DFT results

Compound  Space group  Case  Functional  Remark  Specific surface energy [J m-2]
Ag8In3  C2/m  (112) surface  DFT (r2SCAN)  -  0.77
Pd2ZrIn  Fm-3m  (111) surface  DFT (r2SCAN)  -  1.56
potassium calcium bismuth oxide K$_{3}$Ca$_{2}$BiO$_{6}$  C2/m  (001) face  DFT (r2SCAN)  -  0.77
praseodymium aluminum germanide Pr$_{2}$Al$_{2}$Ge  Immm  (110) face  DFT (r2SCAN)  -  0.84
CdInSbTe(01-15)  R3m  -  r2SCAN+rVV10  may be polar  0.60
NaBa$_{8}$Ag$_{7}$Te$_{8}$F$_{8}$(102)  I-4m2  -  r2SCAN+rVV10  may be polar  0.59
Zr-Ni-In compound Zr$_{2}$Ni$_{2}$In  P4/mbm  (310) face, spin polarisation off  DFT (r2SCAN)  -  1.93
Ti$_{6}$ON$_{2}$(012)  Pnnm  -  r2SCAN+rVV10  -  2.80
ZnNiGeO$_{4}$(112)  P4$_{1}$22  -  r2SCAN+U  -  1.57
RbP$_{3}$O$_{8}$(2-1-12)  P-3  -  DFT (r2SCAN)  -  0.46
SmPdSn  Pnma  (210) surface  DFT (r2SCAN)  -  1.13
strontium hafnium tin oxide Sr$_{4}$Hf$_{3}$SnO$_{12}$  P-1  (1-10) face  DFT (r2SCAN)  -  1.32